Simulation summary

[PBEsol] MoSi5C6 [P3m1, #156]: lowest zone-centre optic mode frequency (negative when imaginary) = 86.75 cm⁻¹
[HSE06] Cu2ZnBr4 [P-42m, #111], at 3 GPa: calculated band gap = 2.85 eV